First-principles data

Within TM, WTi₂VC₄ (#166) is found to have a density of states within about 0.4 eV of the Fermi level of 0.367 states/eV per atom. IrRh5Al6 (C2/m) was studied in DFT (PBEsol), where its density of states within about 0.4 eV of the Fermi level equals 0.335 states/eV per atom. HfNb₂VN₄ (#156) was studied in DFT-LDA, where its density of states within about 0.4 eV of the Fermi level equals 0.330 states/eV per atom. Within DFT (PBEsol), Ca substituting for Mg (next to 2 Ir, 5 La, 4 Mg and 1 Rh) in Mg4La2IrRh (Amm2) (1 in 12) is found to have a density of states within about 0.4 eV of the Fermi level of 0.645 states/eV per atom. Within optB88-vdW, Au substituting for Co in ScCoAl5 (P4/mmm) (1 in 4) is found to have a density of states within about 0.4 eV of the Fermi level of 0.324 states/eV per atom. Within HSE06 hybrid DFT, P substituting for Se (3-fold site) in a sheet of PtTa2S2Se4 (25% P) is found to have a density of states within about 0.4 eV of the Fermi level of 0.191 states/eV per atom. Neutral antisite tungsten on the tantalum sublattice (W_{Ta}) in Ta₃W₄Mo (#146) (32-atom supercell) was studied in HISS, where its density of states within about 0.4 eV of the Fermi level equals 0.591 states/eV per atom. An antimony dopant on a selenium site (Sb_{Se}) (site 1 of 6) in TaWSSe₃ (#8) (1 out of 12) was studied in r2SCAN meta-GGA, where its density of states within about 0.4 eV of the Fermi level equals 0.292 states/eV per atom.